{"formula": "β-Ga2O3(010) carrying OH groups at 5.8 per nm² terminal and 5.8 per nm² bridging", "case": "reaction O-H* + Sn(NMe2)4 → O-Sn(NMe2)3* + HNMe2 (first ligand exchange), 1.37 nm² cell", "xc": "r2SCAN+rVV10", "H-N distance at the transition state (a bond that the reaction forms) [Å]": 1.31, "Sn-O distance at the transition state (a bond that the reaction forms) [Å]": 2.40, "O-H distance at the transition state (a bond that the reaction breaks) [Å]": 1.20, "Sn-N distance at the transition state (a bond that the reaction breaks) [Å]": 2.15, "lower bound on the transition state's imaginary frequency [cm-1]": 971}
{"formula": "uncovered AlN(10-10) surface", "case": "reaction H2 → H* + H* (dissociative adsorption), 0.93 nm² cell", "xc": "r2SCAN+rVV10", "H-N distance at the transition state (a bond that the reaction forms) [Å]": 1.73, "H-Al distance at the transition state (a bond that the reaction forms) [Å]": 1.90, "H-H distance at the transition state (a bond that the reaction breaks) [Å]": 0.84, "lower bound on the transition state's imaginary frequency [cm-1]": 301}